r²SCAN0 predicts that Ge3 Se3 Sn1 Te1 [Amm2, No. 38] ((100)-plane biaxial strain: -1%) has an E_onset (α = 10 μm⁻¹) of 1.389 eV, an optical reflectivity at a wavelength of 589 nm of 63.34 %, a refractive index at 589 nm of 6.759, an Im(ñ) at 589 nm of 3.680, a refractive index at 193 nm of 0.957 and an Im(ñ) at 193 nm of 2.067.

r2SCAN meta-GGA predicts that Ag2 Ge1 S1 Te2 [Cmc2_1, No. 36] (-1.6% uniaxial deformation along [100]) has an E_onset (α = 10 μm⁻¹) of 0.947 eV, an optical reflectivity at a wavelength of 589 nm of 30.00 %, a refractive index at 589 nm of 2.900, an Im(ñ) at 589 nm of 1.167, a refractive index at 193 nm of 1.781 and an Im(ñ) at 193 nm of 2.004.

rMGGAC gives CHN [I4mm, No. 107] (external pressure of 2 GPa) an E_onset (α = 10 μm⁻¹) of 7.388 eV, an optical reflectivity at a wavelength of 589 nm of 5.529 %, a refractive index at 589 nm of 1.615, an Im(ñ) at 589 nm of 0.000, a refractive index at 193 nm of 1.949 and an Im(ñ) at 193 nm of 0.000.

HSE06 hybrid DFT predicts that Pb6 S2 Se1 Te3 [C2/m, No. 12] ((001)-plane biaxial strain: +1.5%) has an E_onset (α = 10 μm⁻¹) of 1.774 eV, an optical reflectivity at a wavelength of 589 nm of 53.07 %, an Im(ñ) at 589 nm of 1.382, a refractive index at 193 nm of 0.855 and an Im(ñ) at 193 nm of 1.440.

Hartree-Fock gives Ba3CdO4 [Amm2] an E_onset (α = 10 μm⁻¹) of 9.881 eV, an optical reflectivity at a wavelength of 589 nm of 5.836 %, a refractive index at 589 nm of 1.637, an Im(ñ) at 589 nm of 0.000, a refractive index at 193 nm of 1.723 and an Im(ñ) at 193 nm of 0.000.

HSE06 hybrid DFT predicts that Al4 As3 Ga2 Sb3 [P3m1, No. 156] has an E_onset (α = 10 μm⁻¹) of 2.490 eV, an optical reflectivity at a wavelength of 589 nm of 32.36 %, a refractive index at 589 nm of 3.622, an Im(ñ) at 589 nm of 0.241, a refractive index at 193 nm of 1.308 and an Im(ñ) at 193 nm of 2.717.

DFT-LDA predicts that B2 SrTe (external pressure of 2 GPa) has an E_onset (α = 10 μm⁻¹) of 1.511 eV, an optical reflectivity at a wavelength of 589 nm of 30.24 %, a refractive index at 589 nm of 3.226, an Im(ñ) at 589 nm of 0.799, a refractive index at 193 nm of 1.567 and an Im(ñ) at 193 nm of 2.343. Experimentally, SrTe (Fm-3m) at ambient pressure has a refractive index of 2.41 (at 589 nm).

evGW@r²SCAN predicts that Ba3 Se4 Zn1 [R-3c, No. 167] (-0.8% uniaxial deformation along [0001]) has an E_onset (α = 10 μm⁻¹) of 3.931 eV, an optical reflectivity at a wavelength of 589 nm of 15.27 %, a refractive index at 589 nm of 2.283, an Im(ñ) at 589 nm of 0.000, a refractive index at 193 nm of 2.784 and an Im(ñ) at 193 nm of 1.415.